At the r2SCAN+rVV10 level, Cl adsorbed on the clean m-WO₃(001) surface (adsorbate density 0.92 nm^-2) shows a total Bader charge summed over the adsorbate atoms, net of nuclear charge of -0.17 e, a change in vacuum level on adsorption of 0.02 eV and a size of the Hirshfeld-partitioned spin moment on the adsorbed species of 0.65 μB.
According to DFT (r2SCAN), the point defect V_Si in zircon-type HfSiO₄ (spin magnetic moments of 3 and 2 μB in charge states +1 and 0, respectively) (remark: the same atoms are lower as another defect; the spin is unsure; this method missed its lab check) has an ε(+1/0) − Ev of 0.69 eV and an Ec − ε(+1/0) of 5.30 eV.
According to ωB97M-V with measured sublimation enthalpies, the reaction Ru(dmbd)(CO)3(g) + 6 HCOOH(g) → Ru(s) + 15 CO(g) + 11 H2(g) (dmbd: 2,3-dimethylbutadiene) (remark: this method missed its lab check) has a ΔH_rxn(298 K) of 11.33 eV.
According to CCSD(T) with measured sublimation enthalpies, the reaction Rh(C2H4)2(acac)(g) + 14 HCOOH(g) → Rh(s) + 23 CO(g) + 29/2 H2(g) + 7 H2O(g) (acac: acetylacetonate) has a ΔH_rxn(298 K) of 12.96 eV.